Task: estimate the r2SCAN result for the (001) MgIr2O6 surface (space group #136) (9.3 Å thick film).
Answer: surface energy 2.39 J/m²